triply Ge-backbonded Ge dangling-bond defect with additional F close to where GeO₂ meets the (001) face of germanium, in the germanium, 1.5 Å away from interface 2 | hybrid DFT (HSE06) (remark: one site in one model; shallow levels aren't counted; a lower structure may be missing) | Fermi-level-independent charge state within the band gap of Ge: 0.00 e